DFT results

* Sc8AlGaN10 (P-1): GGA-PBE heat of formation -1.60 eV atom⁻¹
* ordered In₀.₅Ga₀.₅Sb (Cm), Al-for-Ga substitution (6-fold site), 1/8 substitution: LDA (remark: doubtful: it includes the strain energy of another functional's geometry) substitution energy E_sub 0.02 eV